DFT results

Compound  System  Theory  Remark  Result
the first intermediate in the aqueous cleavage of the Si-Ge bond of Si(OH)3-Ge(SiH3)3 (a cluster model of SiGe) by OH⁻  3 further explicit waters, etchant at 1 mol/L, associative path; at this point: adduct  ωB97M-V/SMD//B3LYP-D4  -  Si-Ge Wiberg bond order (bond to the leaving group) 0.59; intrinsic atomic orbital charge on the central Si 1.69 e; intrinsic atomic orbital charge on the leaving Ge -0.43 e
amorphous indium-gallium oxide (1:2 In:Ga)  Ga atom (bonded to 4 O; 3.14 Å from the defect) at interstitial H (charge -1; as H on metal; nearest metals Ga at 1.6 Å, Ga at 1.8 Å, Ga at 2.9 Å, Ga at 3.1 Å and In at 3.2 Å)  HSE06 on r²SCAN geometries  such values missed their lab check; a learned potential made the glass; usually not the lowest form at this charge; includes a lasting rearrangement of the glass  quadrupole coupling C_Q of ⁷¹Ga 11.4 MHz